Calculated properties

According to r²SCAN, vanadium incorporated on the Hf sublattice in m-HfO2 (lowest formation energy configuration for each q) (remark: the supercell may bias an open shell's anisotropy; not checked against measurements) has a lowest principal value of the force dipole tensor at defect charge q = 0 (positive when it dilates the crystal) of -10.6 eV, a middle principal value of the elastic dipole tensor Pij at q = 0 (positive = expands the crystal) of -7.6 eV and a largest eigenvalue of the defect force-dipole tensor at charge 0 (positive when the defect expands the lattice) of -5.3 eV. According to HSE06 on r²SCAN geometries, an In atom (bonded to 5 O; 3.94 Å from the defect) at an O vacancy (charge +2; the missing O was bonded to 3 In; nearest metals In at 2.5 Å, In at 2.9 Å, In at 3.2 Å, In at 3.6 Å and In at 3.8 Å) in am-In2O3 (remark: such values missed their lab check, which had only other elements; a learned potential made the glass; includes a lasting rearrangement of the glass) has a ¹¹⁵In NQCC (C_Q) of 303 MHz. According to GGA-PBEsol, Hf0.5Zr0.5O2, antipolar o-phase (Pbca), Ge on 6.25% of cation sites, 1.56% of O sites vacant and uncompensated (fully relaxed, single Hf15Zr15Ge2O63 SQS) (remark: not checked against measurements) has a shortest pseudocubic lattice parameter of 5.004 Å, an intermediate pseudocubic lattice constant of 5.062 Å and a longest pseudocubic lattice parameter of 5.223 Å. According to RPBE on rescaled rev-vdW-DF2 geometries, Zn in place of one Al atom 5.4 Å below the Al-terminated Al3Ti(110) surface (remark: the same calculation in rev-vdW-DF2 missed its lab check on pure metals) has a substitution energy of Zn for Al relative to bulk Zn and bulk Al of 0.50 eV. At the PBE0-D3(BJ)//ωB97X-D3(BJ) level, gaseous HfH3Cl (name: chlorotrihydridohafnium) (remark: not checked against measurements) shows a vertical ionisation energy (VIE) of 10.84 eV, an adiabatic ionisation energy to the rearranged cation of 8.91 eV, an EA_v of 0.53 eV, an AEA of 0.70 eV and a vertical detachment energy of the anion of 1.23 eV. At the RPBE//rev-vdW-DF2 level, the formation of SiN(C(CH3)(NCH(CH3)2))(CH(CH3)2)* and Cl* from SiClN(C(CH3)(NCH(CH3)2))(CH(CH3)2)* on the CoSi(100) surface terminated by Co and Si atoms (remark: not checked against measurements) shows a ΔEr (each adsorbed species calculated separately) of -0.13 eV. According to LAK on r²SCAN geometries, a Zn atom (bonded to 4 O; 3.60 Å from the defect) at an O vacancy (charge 0; the missing O was bonded to 1 In and 2 Ga; nearest metals Ga at 1.6 Å, Ga at 1.8 Å, In at 2.3 Å, Zn at 2.9 Å and Zn at 3.0 Å) in amorphous InGaZnO4 (remark: such values missed their lab check; a learned potential made the glass) has a ⁶⁷Zn quadrupolar coupling constant C_Q of 22.4 MHz. According to HSE, Ce incorporated on the Ga sublattice in β-Ga2O3 (space group C2/m) (4i Wyckoff site, 6 O neighbours, mean distance 2.00 Å) (remark: not checked against measurements) has a FWHM at 300 K of the luminescence from hole capture by a centre of charge 0 of 0.70 eV.